DFT results

hexagonal B4As3P (space group P63mc, #186) by r2SCAN+rVV10 => formation energy -0.19 eV atom⁻¹
cubic Mg4Rh4Pt3Ge6 (space group Pm-3n, #223) by r2SCAN meta-GGA => formation energy -0.67 eV atom⁻¹
Sb3AsTe2 (space group P3m1) by r2SCAN+D4 => elongation of the crystal's equilibrium form 1, flatness of the minimum-surface-energy crystal shape 2.88, percentage of total facet area from the dominant form in the equilibrium morphology 56 %, mean surface energy of the equilibrium morphology 0.25 J/m2, formation energy E_f of 5 nm NPs 0.023 eV atom⁻¹
triclinic Na2Ca6Mn8H3Si15BO45 (space group P1, #1) by r2SCAN+U => highest magnetic moment on any atom 4.23 Bohr magnetons, saturation magnetisation μ_0M_s 0.00 T, energy gain of the FM state over the most stable alternative spin configuration -13 meV per magnetic atom